[r²SCAN] monoclinic AlIn3Y3 (space group C2/m, no. 12): computed bandgap energy = 0.00 eV
[r2SCAN+rVV10] tetragonal IrCs3Br7 (space group P4/mbm, no. 127): computed bandgap energy = 0.22 eV
[r²SCAN] orthorhombic Al3Ga8Mg3 (space group Immm, no. 71): computed bandgap energy = 0.00 eV
[r²SCAN] tetragonal InAg5Sr (space group I-4m2, no. 119): computed bandgap energy = 0.00 eV